## Bi3SbTe6 (R-3m), interstitial Zn, an ordered alloy
r2SCAN+rVV10 results
d_min(Zn–Sb), q = 0: 2.62 angstrom